Computed values

TaVO4 (P-4m2) by SevenNet-l3i5 (machine-learned potential) => lowest optical phonon at the zone centre (negative if imaginary) -111.0 cm⁻¹
ordered In0.5Sc0.5N (P-4m2), +1% (001) biaxial strain by DFT (PBEsol) => lowest optical phonon at the zone centre (negative if imaginary) 164.6 cm⁻¹, mean electronic relative permittivity 6.924
Hf2AlKO6 (P4/mmm) by MACE-MPA-0 (machine-learned potential) => lowest optical phonon at the zone centre (negative if imaginary) -313.1 cm⁻¹
ordered In0.5Al0.5N (Cm) by PET-OMat-S (machine-learned potential) => lowest optical phonon at the zone centre (negative if imaginary) 91.33 cm⁻¹
Zn6SeS2Te3 (P31m) by PET-OMat-S (machine-learned potential) => lowest optical phonon at the zone centre (negative if imaginary) 45.45 cm⁻¹
Ti2Pb2N3F3 (Pmmm) by DFT (PBE) => lowest optical phonon at the zone centre (negative if imaginary) -294.6 cm⁻¹
GaInPAs (R3m), +0.75% [0001] uniaxial strain by DFT (PBEsol) => lowest optical phonon at the zone centre (negative if imaginary) 55.12 cm⁻¹
tungsten disulfide, nanosheet, in-plane strain: -2%, biaxial by SevenNet-0 (machine-learned potential) => lowest optical phonon at the zone centre (negative if imaginary) 216.1 cm⁻¹
ordered Si0.5Ge0.5 (P2_1/m), +2% (001) biaxial strain by DFT (PBEsol) => lowest optical phonon at the zone centre (negative if imaginary) 80.75 cm⁻¹
GaB2N2P (Imm2) by PET-OMAD-S (machine-learned potential) (remark: doubtful: it relaxed to a cell whose proportions differ from the given one's by over 8%) => lowest optical phonon at the zone centre (negative if imaginary) 54.75 cm⁻¹
YHF (F-43m) by DFT-LDA (remark: doubtful) => lowest optical phonon at the zone centre (negative if imaginary) 327.2 cm⁻¹
InS (I4/mcm) by DFT (PBE) => lowest optical phonon at the zone centre (negative if imaginary) -40.23 cm⁻¹
ordered BeSe0.25Te0.75 (P-4m2) by PET-OMAD-S (machine-learned potential) => lowest optical phonon at the zone centre (negative if imaginary) 75.80 cm⁻¹
Pd2PtNi5 (Cmmm) by EAM (force field) => lowest optical phonon at the zone centre (negative if imaginary) 77.33 cm⁻¹
ordered Hf0.5Zr0.5O2 (Cmmm) by DFT-LDA => lowest optical phonon at the zone centre (negative if imaginary) 110.6 cm⁻¹
Ca6PBiCl6 (P4/mmm) by DFT (PBE) => lowest optical phonon at the zone centre (negative if imaginary) 44.73 cm⁻¹, mean electronic relative permittivity 4.556, long-wavelength refractive index (mean over directions) 2.135
AlSc2N3 (C2/m) by DFT (PBE) => lowest optical phonon at the zone centre (negative if imaginary) -72.88 cm⁻¹
Ti2CuMnO6 (R3) by PET-OMat-S (machine-learned potential) => lowest optical phonon at the zone centre (negative if imaginary) -156.3 cm⁻¹
alpha-GeTe (R3m), +1.2% uniaxial strain along [0001] by RPBE => lowest optical phonon at the zone centre (negative if imaginary) 106.9 cm⁻¹
NbZrBa2O6 (Fm-3m) by r2SCAN meta-GGA => lowest optical phonon at the zone centre (negative if imaginary) 110.1 cm⁻¹
Cr2Mo5WN8 (Cm) by MACE-MPA-0 (machine-learned potential) (remark: doubtful) => lowest optical phonon at the zone centre (negative if imaginary) 20.82 cm⁻¹
KLiTa2Se6 (R3) by MACE-MPA-0 (machine-learned potential) => lowest optical phonon at the zone centre (negative if imaginary) 18.61 cm⁻¹
A15 trivanadium silicide (Pm-3n), under 8 GPa pressure by r2SCAN meta-GGA (remark: doubtful) => lowest optical phonon at the zone centre (negative if imaginary) 95.12 cm⁻¹
Cu2AlCo (P4mm) by MACE-MPA-0 (machine-learned potential) => lowest optical phonon at the zone centre (negative if imaginary) 160.1 cm⁻¹